First-principles data

TaWS$_4$ (Cm), two-dimensional structure, 4 layers thick / r²SCAN+D3(BJ)-ATM / cleavage energy E$_{cl}$: 0.4 J/m^2
HfSeTe (P3m1), two-dimensional structure, layer number N = 1 / PBE+D3(BJ) / cleavage energy E$_{cl}$: 0.5 J/m^2
graphite (C) (P63/mmc), sheet, 3 layers / rev-vdW-DF2 (remark: doubtful: differences from other cells or methods may come from unequal k-meshes, smearings or other settings) / cleavage energy E$_{cl}$: 0.4 J/m^2
MoSeTe (Pm), two-dimensional structure, layer number N = 1 / PBE+D3(BJ) / cleavage energy E$_{cl}$: 0.7 J/m^2
1T-HfS$_2$, two-dimensional structure, layer number N = 1 / PBE+D3(BJ) / cleavage energy E$_{cl}$: 0.4 J/m^2
4H-CdI$_2$ (P6$_3$mc), two-dimensional structure, 3 layers thick / r²SCAN+D3(BJ) / cleavage energy E$_{cl}$: 0.2 J/m^2
4H-NbSe$_2$ (P-6m2), two-dimensional structure, layer number N = 1 / PBE+D3(BJ) (remark: doubtful: differences from other cells or methods may come from unequal k-meshes, smearings or other settings) / cleavage energy E$_{cl}$: 0.6 J/m^2
alpha-GaTe, two-dimensional structure, layer number N = 1 / PBE+D3(BJ) / cleavage energy E$_{cl}$: 0.3 J/m^2
PbBr$_2$ (P6$_3$mc), two-dimensional structure, 3 layers thick / rVV10 / cleavage energy E$_{cl}$: 0.2 J/m^2
InGaSe$_2$ (R3m), two-dimensional structure, 2 layers thick / revPBE+D3(BJ) / cleavage energy E$_{cl}$: 0.5 J/m^2
Bi$_3$Se$_4$ (R-3m), two-dimensional structure, layer number N = 1 / r²SCAN+D4 / cleavage energy E$_{cl}$: 0.2 J/m^2
SbGaSe$_2$Te (R3m), two-dimensional structure, 3 layers thick / MACE-MPA-0 (machine-learned potential) (remark: doubtful: it includes the strain energy of another functional's geometry) / cleavage energy E$_{cl}$: 0.0 J/m^2